GaIn2P3 in I-4m2 by HSE06 => calculated E_gap 1.6 eV
CoNiZr4 in I422 by HSE06 => formation energy -0.1 eV atom⁻¹